Computed values

formation of [Co(C6H5O7)(H2O)3]⁻ from [Co(H2O)6]²⁺ and C6H5O7³⁻ with release of 3 H2O in aqueous solution, ligand, in any protonation state: citrate / PBE0-D3(BJ)/SMD//B3LYP-D4 with 12 explicit outer waters (remark: the same calculation in ωB97M-V/SMD missed its lab check; the method's mean absolute error on like measurements is 2.2 log units) / log10 of the binding constant at 25 °C: 14.0
a-InGaZnO4 obtained at a quenching rate of 3 K ps⁻¹, random O atom, no defects / r2SCAN with a full core hole (remark: such values missed their lab check; a learned potential made the glass) / onset of the O K-edge absorption (where the cross-section reaches 0.25 Mb, with 1 eV broadening, calibrated to ZnO's measured peak, mean over the 3 sites where it's bonded to 2 In, 1 Ga and 1 Zn): 532.01 eV / onset of the O K-edge absorption (where the cross-section reaches 0.25 Mb, with 1 eV broadening, calibrated to ZnO's measured peak, mean over the 3 sites where it's bonded to 3 In and 1 Ga): 532.11 eV / onset of the O K-edge absorption (where the cross-section reaches 0.25 Mb, with 1 eV broadening, calibrated to ZnO's measured peak, mean over the 3 sites where it's bonded to 1 In, 1 Ga and 1 Zn): 531.90 eV / centroid of the O K-edge absorption (over 528 to 548 eV, with 1 eV broadening, calibrated to ZnO's measured peak, mean over 32 sites): 538.51 eV / centroid of the O K-edge absorption (over 528 to 548 eV, with 1 eV broadening, calibrated to ZnO's measured peak, lowest of 32 sites): 537.67 eV / centroid of the O K-edge absorption (over 528 to 548 eV, with 1 eV broadening, calibrated to ZnO's measured peak, highest of 32 sites): 539.15 eV
amorphous SiO2 with 4.1 OH per nm², reaction [C6H4N3]* + HfCp(NMe2)3 → NMe2* + [C6H4N3]Hf(C5H5)(NMe2)2 (HfCp(NMe2)3 = (cyclopentadienyl)tris(dimethylamido)hafnium) at a full inhibitor layer of benzotriazole (bound by benzotriazole + OH* → C6H4N3* + H2O; 2.1 per nm²), 1.45 nm² cell / r2SCAN+rVV10 (remark: not checked against measurements; an unconfirmed saddle; one patch of a glass that a learned potential made; the slab has a lower form) / transition-state energy (relative to the separated reactants): 0.12 eV / activation barrier (from the adsorbed state): 1.10 eV
O-covered TiN(111) (1 ML O in the sites the next N layer would occupy), 1/3 of the O carrying H, full inhibitor layer of trimethoxy(propyl)silane (bound by Si(nPr)(OMe)3 + H* → SiC5H13O2* + CH4O), inhibitor coverage 1.8 nm⁻² (molecules), 1.62 nm² cell / rev-vdW-DF2//r2SCAN+rVV10 (remark: r2SCAN+rVV10 missed its lab check on layers' densities and losses) / mean reaction energy per molecule: -0.74 eV / reaction energy of putting back the most weakly held molecule: -0.63 eV
wurtzite GaN with Ca on 16.7% of the cation sites and Zr on 16.7% of the cation sites, stress-free, one quasi-random Ga32Ca8Zr8N48 cell / r2SCAN+rVV10 / mean Born effective charge of Ga (perpendicular to c): 2.73 e / mean Born effective charge of Ga (along c): 2.81 e / mean Born effective charge of Ca (perpendicular to c): 2.19 e / mean Born effective charge of Ca (along c): 2.31 e / mean Born effective charge of Zr (perpendicular to c): 3.81 e / mean Born effective charge of Zr (along c): 4.11 e
gaseous SiH3(CH2SiMe3), name: (trimethylsilylmethyl)silane / ωB97X-D3(BJ) / Hirshfeld charge on the central Si atom: 0.30 e / Hirshfeld charge on each lone H on the central Si: -0.08 e / Hirshfeld charge on the trimethylsilylmethyl ligand: -0.05 e
gas-phase dissociation GaH3(thf) → GaH2(thf) + H, thf: tetrahydrofuran / ωB97M-V//ωB97X-D3(BJ) (remark: not checked against measurements) / bond dissociation energy at 0 K: 3.53 eV
fluorine-terminated m-ZrO2(-111) with a F surface density of 18.0 nm⁻², reaction Zr* + 4 F* + NH3(g) → Zr vacancy + ZrF4(NH3)(g) at a top Zr atom (originally bonded to already come out onto the surface, 6.4 Å from its site, and has 6 F), rebuilt surface, 1.33 nm² simulation cell / r2SCAN+rVV10 (remark: not checked against measurements; the surface has many rebuilt forms, and lower ones may exist; the surface is metastable, as it has a lower form) / overall reaction energy per atom removed: 1.47 eV
gaseous N2F4, name: tetrafluorohydrazine / binary-encounter-Bethe (BEB) theory on Hartree-Fock orbitals with an ωB97M-V threshold (remark: not checked against measurements) / total electron-impact ionization cross section at 200 eV: 6.26 Å² / total electron-impact ionization cross section at 500 eV: 4.25 Å² / total electron-impact ionization cross section at 1000 eV: 2.74 Å²
interstitial H in amorphous In-Ga-Zn-O with an In:Ga:Zn atomic ratio of 2:3:1 / HSE06 hybrid DFT (remark: a learned potential made the glass; probably too shallow; leaves out levels buried in the valence band) / standard deviation over sites of the filled Kohn-Sham level of H (charge -1): 0.22 eV
gadolinium-doped wurtzite GaN (33.3% of cation sites), (0001) growth plane, +3% biaxial strain, disorder represented by a single quasi-random Ga32Gd16N48 supercell / r2SCAN+rVV10 (remark: not checked against measurements) / static permittivity perpendicular to c (at fixed strain): 13.10 / static permittivity along c (at fixed strain): 16.81
clean Ru(0001) surface, reaction [C2H5S]* + Ru(EtCp)2 → EtCp* + [C2H5S]Ru(EtCp) (Ru(EtCp)2 = bis(ethylcyclopentadienyl)ruthenium) at a full inhibitor layer of diethyl sulfide (bound by Et2S → C2H5S* + C2H5*; 2.5 per nm²), lateral cell area 1.57 nm², under 10 Pa of gas / transition-state theory on rev-vdW-DF2//r2SCAN+rVV10 (remark: not checked against measurements; from a constrained structure, not a true saddle; with estimated vibrations) / log10 of the net rate per site in s⁻¹, ignoring competing reactions (150 °C): -25.5 / log10 of the net rate per site in s⁻¹, ignoring competing reactions (250 °C): -20.0 / log10 of the net rate per site in s⁻¹, ignoring competing reactions (350 °C): -16.2